Calculated properties

[r2SCAN meta-GGA] Li5Mg3MoO8F (space group P31m): magnetic moment = 0.0 μB/atom
[DFT (PBE)] Ho2ReOsB4 (space group Pmn2_1) (remark: 4f moments left out): magnetic moment = 0.0 μB/atom